Calculations on HgGa4P4Se (R3m) with DD-r2SCANH+SOC yield a calculated VBM–CBM gap of 1.63 eV.
With r2SCAN meta-GGA, we obtain for GaN (R3m) (+1.6% biaxial strain in the (0001) plane, other dimensions held) a lowest zone-center optical phonon frequency (negative if imaginary) of 90.91 1/cm, a direction-averaged optical dielectric constant of 5.639 and a polarization-averaged long-wavelength refractive index of 2.375. In the lab, unstrained GaN (wurtzite, P63mc) shows an electronic permittivity of 5.35 (high-frequency) and a refractive index of 2.3 (at 1550 nm).
Calculations on PbMgS2 (R-3m) with PET-OMat-S (machine-learned potential) yield an average volume per atom of 22.3 A^3/atom.
With DFT (PBEsol), we obtain for CaZn3Al (I4mm) a bulk modulus B of 62 GPa.
With r2SCAN meta-GGA, we obtain for NbNi3 (Pm-3m) a cell parameter a of 3.651 Å, a volumetric mass density of 9.179 g/cm3 and a mean nearest-neighbour distance of 2.582 Å.
With TM, we obtain for CsAuC2 (P4/mmm) an average volume per atom of 28.7 A^3/atom.
Calculations on TiRu2PtAl2 (Cmmm) with HSE06 hybrid DFT (remark: without LO-TO splitting) yield a maximum zone-center phonon frequency (no LO-TO splitting) of 353 1/cm.
Calculations on In4SSe (C2/m) (-1% biaxial strain in the (001) plane) with DFT (PBEsol) yield a lowest zone-center optical phonon frequency (negative if imaginary) of 35.50 1/cm.
With PET-MAD-S 1.6 (machine-learned potential), we obtain for KBrI2 (P6_3/mmc) a formation energy from the elements of -0.97 eV/atom.
Calculations on CaTl2Br4 (C2/m) with r2SCAN meta-GGA yield a harmonic average of the effective mass of holes over crystal directions of 1.160 m_0, a G_VRH of 8.04 GPa, a polycrystalline Young's modulus (Hill) of 19.89 GPa, an isotropic Poisson ratio (VRH) of 0.237 and a polycrystalline longitudinal sound velocity of 2.106 km s⁻¹.
With HSE06 hybrid DFT, we obtain for MgYZn2Al (I-4m2) an average volume per atom of 19.9 A^3/atom.
Calculations on Mg3ZnO4 (C2/m) with MACE-MPA-0 (machine-learned potential) yield an average volume per atom of 9.8 A^3/atom.
Calculations on Ni2AuIn3 (Cmmm) with optB88-vdW yield an average volume per atom of 19.3 A^3/atom.
Calculations on RaMgAsH (P3m1) with HSE06 hybrid DFT yield an electron effective mass of 0.30 m_0.
Calculations on NaRbTe (P-62m) with MACE-MPA-0 (machine-learned potential) (remark: without LO-TO splitting) yield a maximum zone-center phonon frequency (no LO-TO splitting) of 116 1/cm.
Calculations on HfAgGe (P-6m2) with r2SCAN meta-GGA yield a volumetric mass density of 11.17 g/cm3, a mean nearest-neighbour distance of 2.705 Å, a cell parameter a of 4.428 Å, a lattice parameter c of 3.143 Å and a mean bond length between the Ge site and its 3 nearest neighbours of 2.557 Å.
Calculations on V2MoN3 (R32) (on the lattice of Ta2MoN3) with r2SCAN-L yield a calculated VBM–CBM gap of 0.00 eV.
With HSE06 hybrid DFT, we obtain for SrRuCuSi2 (I-4m2) a calculated VBM–CBM gap of 0.00 eV.
With SevenNet-0 (machine-learned potential), we obtain for VNbMoP3 (R3) (+1.6% biaxial strain in the (0001) plane, other dimensions held) a total energy per atom referenced to zero strain of 6.999 meV/atom and a mean in-plane normal stress in the tension-positive convention of 4.554 GPa.
Calculations on Ca6HfSe2S6 (Fm-3m) with HSE06 hybrid DFT (remark: doubtful: it includes the strain energy of another functional's geometry) yield a formation energy referenced to the Fm-3m phases of Ca6HfS8 and Ca6HfSe8 of 12.61 meV/atom.
With HISS, we obtain for CdHg5Se2Te4 (Cm) (at 2 GPa) an average volume per atom of 31.4 A^3/atom.
Calculations on BaSr2Ca2O5 (C2/m) with PBEsol+D3 (remark: doubtful: it includes the strain energy of another functional's geometry) yield a formation energy from the elements of -2.85 eV/atom.
With DFT (PBEsol), we obtain for NbCo3Al2 (P4/mmm) (at 5 GPa) (remark: without LO-TO splitting) a maximum zone-center phonon frequency (no LO-TO splitting) of 402 1/cm.
Calculations on MgAgGaSe2S (P1) with HSE06 hybrid DFT yield a calculated VBM–CBM gap of 1.60 eV.